Formula	Space group	Case	Functional	Remark	Biaxial strain coefficient of the formation energy, (001) plane, tensile strain positive, charge state q = 0 [meV/%]	Strain coefficient of the formation energy for uniaxial stress along [100], tension positive, charge state q = 0 [meV/%]
anatase TiO₂	#141	iron replacing titanium, energetically preferred configuration in each charge state	DFT (r2SCAN)	the supercell may bias an open shell's anisotropy; not checked against measurements	-53	-21